Computed values

| compound | space group | system | theory | remark | result |
|---|---|---|---|---|---|
| Ti3Fe8Pt | P3m1, trigonal | neutral Fe vacancy (site 2 of 4), supercell size: 36 atoms, reference: pure elements | r2SCAN meta-GGA | doubtful | formation energy 0.94 eV |
| double perovskite Ba2ScTaO6 | Fm-3m, cubic | - | r2SCAN meta-GGA | - | volume 14.0 Å³/atom |
| MgCN2 | I-42d, tetragonal | - | mBJ | - | mean electron effective mass 0.79 m_e |
| CuMoO4-III | - | Sb on the Cu site, 1 out of 4 | PBEsol+U | not the ground state | net spin moment of the cell 0.000 μB; largest spin moment on one atom 0.000 μB |
| Mg3Au2In | Pmc21, orthorhombic | Zn on the In site, 1 out of 4 | r2SCAN meta-GGA | - | lattice constant a 4.464 Å; lattice constant b 8.611 Å; lattice constant c 5.946 Å; mean distance from the doped site to its 13 nearest neighbours 3.079 Å; change in volume per atom -2.974 % |
| BaCa3Zn4Sn4 | C2/m | - | PET-OMat-S (machine-learned potential) | - | bulk modulus 39 GPa |
| Y3Sc5N8 | C2/m, monoclinic | neutral interstitial Sc, 32 atoms per supercell | DFT (PBEsol) | - | computed widest gap near the Fermi level 0.408 eV; computed gap between filled and empty levels 0.000 eV |
| SrCoGe2O6 | C2/c, monoclinic | - | PBEsol+DMFT | - | largest lasting moment of a d shell in the paramagnet 2.885 μB; largest instantaneous moment of a d shell 2.906 μB |
| CoAgAl2 | Cmme, orthorhombic | - | HSE06 hybrid DFT | - | computed band gap 0.00 eV |
| La4SnSe3 | I4/mmm, tetragonal | - | r²SCAN+SOC | - | density of states within about 0.2 eV of the Fermi level 0.438 states/eV per atom |
| WMoSiGe3 | Amm2 | neutral Si-on-W antisite, 36-atom cell, from the pure elements | BEEF-vdW | doubtful: it includes the strain energy of another functional's geometry | formation energy 3.90 eV |
| SnGeS2Se2 | P21/m, monoclinic | atomically thin sheet, 1 layer thick | HISS | doubtful | mean electron effective mass 0.34 m_e |
| Pt2Ge | P31m, trigonal | Pb on the Pt site (11-fold site), 1 out of 18 | DFT (PBEsol) | - | density of states within about 0.4 eV of the Fermi level 0.229 states/eV per atom |
| AsP | - | atomically thin sheet | DFT-LDA | doubtful | electron affinity 4.44 eV |
| In4Ga3P3As4 | Cm | Zn substituting for In (next to 3 As and 1 P), 1 in 12 | DFT (PBEsol) | - | substitution energy 0.24 eV |
| SrPuO4 | R-3m | Nb substituting for Pu, 1 in 4 | PET-OMat-S (machine-learned potential) | - | substitution energy 1.75 eV |